DFT results

[DFT-r2SCAN] HfNb₂VC₄ (space group No. 139): formation energy = -0.71 eV/atom
[SevenNet-0 (machine-learned potential)] MnFeSi₈ (space group No. 65): formation energy = -0.26 eV/atom